Simulation summary

r2SCAN on r2SCAN+rVV10 geometries predicts that a surface W atom (bonded to 10 W, and to O of the adsorbate; 0.1 Å above the adsorbate-free surface's top heavy atom) beside intact adsorbed H2O on bare W(110) (coverage 0.88 per nm²) has a Bader atomic charge q(W) in the electronic ground state of 0.21 e and a Bader charge of W with the core hole (hole charge included) of -0.37 e.